compound & system & method & remark & result \\
\hline
amorphous InGaZnO4 & O atom (neighbours Ga at 1.91 Å (which has 3 O), Zn at 2.02 Å (4 O), Zn at 2.07 Å (4 O), Zn at 2.08 Å (4 O); 2.74 Å from the defect) at an O vacancy (charge 0; the missing O was bonded to 2 Ga and 1 Zn; nearest metals Ga at 1.4 Å, Ga at 1.5 Å, Zn at 2.8 Å, In at 2.9 Å and In at 3.4 Å), 1 eV broadening, energy scale calibrated to ZnO's measured peak & r²SCAN with a full core hole & such values missed their lab check; a learned potential made the glass; includes a lasting rearrangement of the glass & O K-edge XANES onset energy at σ = 0.25 Mb 532.07 eV; spectral centroid Ec of the oxygen K-edge absorption in the range 528 to 548 eV 538.53 eV; X-ray absorption peak energy Ep (O K edge, 1st of 3 peaks) 534.1 eV; E_peak (O K-edge XAS, 2nd of 3 peaks) 537.4 eV; E_peak (O K-edge absorption, peak 3 of 3) 546.2 eV \\
CH3 adsorbed on Rh(111) precovered with 1.9 acac per nm² & 1.57 nm² cell, acac: acetylacetonate & r²SCAN+rVV10//rev-vdW-DF2 & the same calculation in rev-vdW-DF2 missed its lab check on clean surfaces; the slab's lower magnetic state isn't used; the clean surface's cell may differ in width & ΔΔE_ads vs. clean surface (positive = weaker binding) 0.09 eV \\
c-BN & C_B, charge 0, spin 1/2, about C3v symmetry, nucleus: B with 4 N at 1.49 to 1.58 Å, 2.82 Å from the atom with the most spin, mean of 3 alike & HSE & this charge is never the stable one; in a test radical the isotropic part was over 25% off the all-electron value & smallest-magnitude principal value of the ¹¹B hyperfine tensor -4.14 MHz; boron-11 HFC principal value (second largest in magnitude) -6.89 MHz; principal ¹¹B hyperfine coupling constant with the largest absolute value -8.52 MHz; part of the ¹¹B hyperfine constant a_iso due to core-electron spin polarization 0.14 MHz \\
bare W(110) slab & reaction Ru(PhEt)(Et-chd) → C16H21Ru* + H* (by C-H scission; Ru(PhEt)(Et-chd) = (1-ethyl-1,4-cyclohexadiene)(ethylbenzene)ruthenium), 1.13 nm² cell, gas at 10 Pa & transition-state theory on optB88-vdW//r²SCAN+rVV10 & r2SCAN+rVV10 missed its lab check on sticking probabilities; crowded by its periodic images; the adsorbed molecule has a nearly broken bond & log10 of the net rate per site in s⁻¹ at 150 °C, for this reaction in the absence of competing ones 4.2; log10 of the net rate per site in s⁻¹ at 250 °C, for this reaction in the absence of competing ones 4.1; log10 of the net rate per site in s⁻¹ at 350 °C, for this reaction in the absence of competing ones 4.1; log10 of the net rate per site in s⁻¹ at 450 °C, for this reaction in the absence of competing ones 4.0 \\
the gas-phase dissociation Si(NCO)2 → Si(NCO) + NCO & - & ωB97M-V//ωB97X-D3(BJ) & not checked against measurements & bond dissociation energy D_0 4.78 eV \\
3R-MoS2 & Mg_Mo & DD-RSH-CAM & a lower state may be missing & trap level Et − Ev (0/-1) 0.15 eV; trap depth Ec − Et (0/-1) 1.23 eV; trap level Et − Ev (-1/-2) 0.74 eV; trap depth Ec − Et (-1/-2) 0.64 eV \\
cubic antiperovskite AlLa3N & r2SCAN structure & PBEsol + Boltzmann transport with a constant mean free path & not checked against measurements; without dispersion, so weakly bound layers or chains may lie too far apart & relative resistivity change in a transverse magnetic field (orbital effect, averaged over three axes, B times mean free path of 100 T nm) 1.3 %; relative resistivity change in a transverse magnetic field (orbital effect, averaged over three axes, B times mean free path of 1000 T nm) 30 %; orbital magnetoresistance with field parallel to current (average of three axes, B times mean free path = 100 T nm) 0.48 %; orbital magnetoresistance with field parallel to current (average of three axes, B times mean free path = 1000 T nm) 6.7 % \\
reaction H2* → 2 H* on Ir(111) precovered with 1.2 (MeCp) per nm² & 1.61 nm² cell & r²SCAN+rVV10//rev-vdW-DF2 & the same calculation in rev-vdW-DF2 missed its lab check on clean surfaces' barriers; a stray imaginary mode, so a lower structure may lie near; the saddle is mainly another motion than the bond's breaking & activation energy from the adsorbed reactant 0.08 eV; ETS − E(separately adsorbed products) 1.06 eV; apparent activation energy relative to the gas-phase reactant -0.01 eV \\
glassy Ga2O3 & O atom (neighbours Ga at 1.90 Å (which has 4 O), Ga at 1.99 Å (4 O), Ga at 2.08 Å (6 O), Ga at 2.09 Å (5 O); 2.26 Å from the defect) at an O vacancy (charge +1; the missing O was bonded to 3 Ga; nearest metals Ga at 1.7 Å, Ga at 1.9 Å, Ga at 2.0 Å, Ga at 3.1 Å and Ga at 3.4 Å) & r²SCAN & not checked against measurements; a learned potential made the glass; this form is never the stable one in HSE06 & ¹⁷O Fermi contact term -146 MHz; principal ¹⁷O hyperfine coupling constant of smallest magnitude -127 MHz; principal ¹⁷O HFCC (middle in magnitude) -128 MHz; ¹⁷O hyperfine principal value (largest in magnitude) -184 MHz \\
initially bare (100) surface of TiN after N→O exchange of 2.8 per nm² & reaction N(surface) + 1/2 O2(g) → O(surface) + 1/2 N2(g), 0.71 nm² cell & r²SCAN+rVV10 & not checked against measurements & coverage-averaged reaction energy, 0 → this coverage -2.01 eV \\
interstitial H near the interface of SiO2 on Si0.75Ge0.25(110) strained to Si & 0.1 Å into the Si0.75Ge0.25 from interface 2, bonded to 1 O at charge +1, bonded to 1 Si at charge -1 & HSE & one site in one model; its depth differs with its charge & total spin magnetization in charge state +1 0.00 μ_B; length of the shortest bond formed by the H atom, with O, charge state +1 0.988 angstrom; partial charge of the hydrogen atom from intrinsic atomic orbitals, charge state +1 0.42 e \\
amorphous GaZnO_x (Ga/Zn = 1/5) & O atom (bonded to 1 Ga and 3 Zn; 3.68 Å from the defect) at interstitial H (charge +1; as a hydroxyl; nearest metals Zn at 2.4 Å, Zn at 2.4 Å, Zn at 2.6 Å, Zn at 2.8 Å and Zn at 2.8 Å) & HSE06 on r²SCAN geometries & such values missed their lab check; a learned potential made the glass; includes a lasting rearrangement of the glass & C_Q(¹⁷O) 3.40 MHz \\